Calculated properties

formula; case; method; remark; result
freestanding ZrO2 membrane with (001) faces and 6 cation layers, derived from the polar oIII polymorph (Pca2_1); polar axis c, with 2 × (OH⁻ added on the positive face and H⁺ added on the negative face) per 27 Å² cell, faces named by its polarization as cut; r2SCAN on r2SCAN+rVV10 geometries; "not checked against measurements; the film left that phase as it relaxed, and what it became depends on the search; rough, as the bare film leaves this phase"; ΔE per surface charge pair added by H2O uptake, vs. the bare slab (negative if favorable) -2.214 eV
Mo substituting for one Co atom at a depth of 0.1 Å in Co/Si-terminated CoSi(100); -; RPBE on rescaled rev-vdW-DF2 geometries; the same calculation in rev-vdW-DF2 missed its lab check on pure metals; E_seg (vs. equivalent site 4.3 Å deep, negative when this site is preferred) -0.57 eV
EtOH adsorbed on Si(111), with one H on each top Si atom; not dissociated, surface concentration 0.87E14 cm-2; ωB97M-V//r2SCAN+rVV10; not checked against measurements; E_ads (negative for stable adsorption) -0.25 eV
clean (111) facet of Cu; "tetrakis(dimethylamido)zirconium adsorbed on a full inhibitor layer of acetic acid (bound by AcOH → C2H3O2* + ½ H2; 6.7 per nm²), surface cell area 1.48 nm², p = 10 Pa"; transition-state theory on optB88-vdW//r2SCAN+rVV10; "not checked against measurements; with estimated vibrations"; common logarithm of the fraction of sites occupied by the intact molecule at equilibrium at 250 °C, disregarding reactions -8.4
[Mg(NH2OH)(OH)(H2O)4]⁺ in aqueous solution; "octahedral, singlet, ligand bound by 1 amine N, protonated at O on N; ligand, in any protonation state: hydroxylamine"; B3LYP-D4/C-PCM with no outer waters; -; "Mg–N(amine) bond length 2.231 Å; d(Mg–OH) 1.992 Å; length of the shortest Mg–OH₂ bond 2.112 Å; greatest magnesium–oxygen bond length to an aqua ligand 2.124 Å"
bare, unpassivated (-111) surface of the monoclinic polymorph of HfO2; C atom (bonded to O and 2 C) of intact adsorbed hexafluoroacetylacetone (enol), areal coverage of 0.76 per square nanometer; r2SCAN+rVV10; at best metastable, as a reacted form is lower; "length of the C–O bond 1.30 Å; lower end of the C–C bond-length range 1.35 Å; longest C–C bond length 1.53 Å; height above the topmost non-hydrogen atom of the adsorbate-free surface 1.6 Å"
amorphous In2O3; In atom (bonded to 5 O at 2.09 to 2.17 Å) (the lower in coupling of 2 such), defect-free, quenched sample 3; r²SCAN; "such values missed their lab check, which had only other elements; a learned potential made the glass"; "QCC C_Q for In-115 122 MHz; electric field gradient asymmetry parameter 0.57"
gas-phase oxidative-addition pathway from Mo(CO)5 + SiH4 to MoH(SiH3)(CO)5; -; r2SCAN-D4//ωB97X-D3(BJ); "the same calculation in ωB97M-V missed its lab check on transition metals' reaction enthalpies; a species has a lower, rearranged form"; ΔHr(T = 298 K) -16.3 kJ mol⁻¹
B3-type AlN with cation-site occupancies of 16.7% Ca and 8.33% V; zero stress, one Al36Ca8V4N48 special quasirandom structure (SQS); LDA; "not checked against measurements; a structure has almost no gap, so the k-mesh may be too coarse"; ΔE vs. wurtzite (B4) 106.0 meV per formula unit
[Cu(C7H6N2)(OH)] (solvent: water); "linear, singlet, ligand bound by 1 ring N, protonated at ring N; ligand, in any protonation state: benzimidazole"; ωB97M-V/SMD//B3LYP-D4 with no outer waters; -; "E(HOMO) -8.828 eV; LUMO energy (may be a diffuse state) 0.860 eV; continuum solvation free energy ΔG_solv -102.0 kJ mol⁻¹; total dipole moment 13.58 D"
amorphous InGaZnO_x (In/Ga/Zn molar ratio 1/3/6); O atom (neighbours Ga at 1.87 Å (which has 4 O), Zn at 1.96 Å (4 O), In at 2.17 Å (6 O), Zn at 2.24 Å (5 O)), defect-free, melt-quenched sample 3; r2SCAN ΔSCF; "not checked against measurements; a learned potential made the glass"; O 1s core-level binding energy shift relative to the O average in the defect-free film 0.02 eV
anatase TiO2; Ti-site Nb (Nb_Ti); DD-RSH-CAM; "a further charge may be stable; this method missed its lab check"; "maximum stable charge state 1 e; minimum stable charge q_min 0.00 e"